Calculated properties

crystal; space group; system; method; result
D022 TiAl₃; I4/mmm, tetragonal; neutral missing Ti atom, 36-atom cell; DFT (PBEsol); mean density of states in a window of roughly ±0.4 eV centred on EF 0.452 states/eV per atom
trigonal ZrSnTe₄; P3̄m1, trigonal; -; rev-vdW-DF2; mean density of states in a window of roughly ±0.4 eV centred on EF 0.438 states/eV per atom
WNbS2Se2; P3m1; Cr substituting for Nb, 1 in 4; DFT-LDA; "mean density of states in a window of roughly ±0.4 eV centred on EF 0.361 states/eV per atom; M_tot per cell 0.011 Bohr magnetons; largest atomic spin magnetic moment 0.008 Bohr magnetons"
Nb2W2S3Se5; P3m1; Cl substituting for Se (site 3 of 5), 20% Cl; GFN1-xTB (tight binding); mean density of states in a window of roughly ±0.4 eV centred on EF 0.429 states/eV per atom
rhombohedral HfTiBN; R3m, rhombohedral; -; AM05; mean density of states in a window of roughly ±0.4 eV centred on EF 0.241 states/eV per atom
cubic Sc; Fm3̄m, cubic; substitutional Ta dopant, 1 in 27; DFT (PBEsol); mean density of states in a window of roughly ±0.4 eV centred on EF 1.672 states/eV per atom
anatase IrO₂; I4₁/amd, tetragonal; neutral N at an interstitial site, 30-atom cell; r2SCAN+D3(BJ)-ATM; mean density of states in a window of roughly ±0.4 eV centred on EF 0.468 states/eV per atom
hexagonal Fe₂P; P6̄2m, hexagonal; Cl at the P position (site 2 of 2), 1 in 9; DFT (PBE); "mean density of states in a window of roughly ±0.4 eV centred on EF 0.855 states/eV per atom; spin polarization ratio near the Fermi energy -48.60 %; M_tot per cell 24.82 Bohr magnetons; largest atomic spin magnetic moment 2.239 Bohr magnetons"